Calculated properties

[r2SCAN+rVV10] Si(100)-(2×1):H with one H bonded to each Si of every dimer, band of the C-H stretch of CH bonded to two C and Ru (5 modes per cell) at the reacting site after the step Si-H* + RuCp2 → Si-Ru(C5H5)* + CpH, 1.2 nm² per periodic cell (remark: the product may have lower forms): average bond length for the stretching mode = 1.080 Å, longitudinal interatomic force constant (Cartesian IFC) of the bond = 34.1 eV/Å²
[PBEsol] hydroxylated α-Al2O3(0001), with 15.3 bridging OH per nm², band of the Al-O stretch of OH bonded to two Al (mixed with the motion of the slab's own bonds; 2 modes per cell) at the reacting site after the step O-H* + O-HfCl3* → (O)2HfCl2* + HCl (earlier: HfCl4 binds at O-H and loses Cl as HCl), 1.4 nm² cell (remark: the product may have lower forms): average bond length for the stretching mode = 1.825 Å
[rev-vdW-DF2] hydroxylated (-111) face of monoclinic-phase HfO₂ with singly coordinated OH at 2.3 nm⁻² and bridging OH at 2.3 nm⁻², band of the Hf-Cl stretch of Cl bonded to Hf (mixed with the skeletal bend at Hf bonded to three Cl and three O; skeletal bend at Hf bonded to Cl and six O; one mode per cell) at the reacting site before the step O-H* + O-HfCl3* → (O)2HfCl2* + HCl (earlier: HfCl4 binds at O-H and loses Cl as HCl), 1.3 nm² per periodic cell: average bond length for the stretching mode = 2.356 Å
[rev-vdW-DF2] (101)-oriented alpha-cristobalite SiO₂ with 4.9 Q3 Si-OH surface sites per nm², band of the C-C stretch of CH bonded to two C and Hf (mixed with the bend of CH bonded to two C and Hf; the 2nd highest in wavenumber of 3 such; 6 modes per cell) at the reacting site after the step O-H* + Hf(MeCp)2Me(OMe) → O-Hf(MeCp)2(OMe)* + CH4, 1.6 nm² per periodic cell (remark: the product may have lower forms): average bond length for the stretching mode = 1.421 Å
[PBEsol] β-Si3N4(0001) with 6.0 NH2 and 6.0 NH per nm², band of the antisymmetric Si-N stretch of NH bonded to two Si (one mode per cell) at the reacting site after the step N-H* + SiMe2(NMe2)2 → N-SiMe2(NMe2)* + HNMe2, 1.5 nm² cell (remark: the product may have lower forms): average bond length for the stretching mode = 1.727 Å
[r2SCAN+rVV10] Ge(100)-(2×1):H with one H bonded to each Ge of every dimer, band of the symmetric C-H stretch of CH3 bonded to N (mixed with the C-H stretch of CH2 bonded to C and N; the higher in wavenumber of 2 such; one mode per cell) at the reacting site after the step Ge-H* + Hf(NEtMe)4 → Ge-Hf(NEtMe)3* + HNEtMe, 1.3 nm² per periodic cell (remark: the product may have lower forms): average bond length for the stretching mode = 1.099 Å, longitudinal interatomic force constant (Cartesian IFC) of the bond = 28.0 eV/Å², band composition (share of the assigned motion) = 74 %
[rev-vdW-DF2] Si0.5Ge0.5(100)-(2×1), with one H on each dimer atom, band of the Si-H stretch of SiH bonded to two Ge and Si (one mode per cell) at the reacting site before the step Si-H* + MoO2Cl2 → Si-MoO2Cl* + HCl, 1.2 nm² cell (remark: one random arrangement of the alloy): average bond length for the stretching mode = 1.506 Å